Compound	Case	Functional	Remark	Vertical transition level relative to the valence band maximum of In0.5Ga0.5As, q = +3 → +2 [eV]	Lattice relaxation energy following the vertical +3 → +2 transition [eV]	Vertical transition level relative to the valence band maximum of In0.5Ga0.5As, q = +2 → +3 [eV]	Lattice relaxation energy following the vertical +2 → +3 transition [eV]	Mass-weighted structural difference between the equilibrium geometries in charge states +3 and +2 [amu^½ Å]
As vacancy in the interface region of Al2O3 on As-terminated In0.5Ga0.5As(001)	9.7 Å into the In0.5Ga0.5As from interface 1, the upper As-terminated (001) face of In0.5Ga0.5As against Al2O3, site bonded to 2 Ga + 2 In	HSE06	one site in one model; a metastable level; this method missed its lab check	0.54	0.52	-0.63	0.65	10.3